Simulation summary

[PBEsol on r2SCAN+rVV10 geometries] a free-standing (111) film of 6 cation layers cut from polar orthorhombic (Pca21) ZrO2, polar axis c, with 1 × (OH⁻ added on the positive face and H⁺ added on the negative face), doped with 2 Al for Zr and 1 O vacancy per 46 Å² cell, dopants in the outermost cation layer at the polarization's positive face (remark: the same calculation in r2SCAN+rVV10 missed its lab check; includes a lasting rearrangement of the host): segregation energy from the film's middle (negative if favorable) = -0.727 eV per Al